According to LDA, YTiTaO$_{6}$ [#163] has a mean atomic volume of 12.0 Å³ per atom. At the HSE06 level, Mg$_{2}$Zn$_{3}$S$_{2}$Se$_{3}$ [#44] ((010) plane strained biaxially by +2%) shows a calculated lowest direct band-gap energy E$_{dir}$ of 2.737 eV, a directionally averaged hole effective mass (harmonic mean) of 0.480 m₀, a strain energy of 6.343 meV atom⁻¹ and an average in-plane stress (tensile positive) of 2.184 GPa. According to r2SCAN0, C5H6N2O5 [P-1] (at 4 GPa) has a calculated bandgap energy of 4.42 eV. At the PBEsol level, Mn$_{2}$CoZn [#216] (remark: not the ground state) shows a net spin moment of 1.69 Bohr magnetons per atom.